Calculated properties

1. ZnO/Mg₀.₁₂₅Cd₀.₁₈₇₅Zn₀.₆₈₇₅O heterostructure, strained to ZnO (0001): HSE06+SOC conduction band lineup (second layer measured from the first layer) -0.280 eV, computed energy gap of the first layer 2.47 eV, computed energy gap of the second layer 2.26 eV
2. In₀.₁₈₇₅Ga₀.₈₁₂₅As₀.₈₁₂₅Sb₀.₁₈₇₅/GaAs heterostructure, strained to In₀.₁₈₇₅Ga₀.₈₁₂₅As₀.₈₁₂₅Sb₀.₁₈₇₅ (001): HSE06+SOC conduction band lineup (second layer measured from the first layer) 0.103 eV, valence band lineup (first layer measured from the second layer) 0.0604 eV, computed energy gap of the first layer 0.706 eV, computed energy gap of the second layer 0.870 eV
3. HgMgS (68.75% Hg)/HgMgS (37.5% Hg) heterostructure, strained to MgS₀.₃₁₂₅Se₀.₆₈₇₅ (001): HSE06+SOC conduction band lineup (second layer measured from the first layer) 0.645 eV, valence band lineup (first layer measured from the second layer) 0.336 eV, computed energy gap of the first layer 1.33 eV, computed energy gap of the second layer 2.31 eV
4. CdS/Zn0.0625Cd0.375Mg0.5625S0.4375Se0.5625 on CdS(001): HSE06+SOC conduction band lineup (second layer measured from the first layer) 0.660 eV, valence band lineup (first layer measured from the second layer) -0.00616 eV, computed energy gap of the first layer 2.11 eV, computed energy gap of the second layer 2.76 eV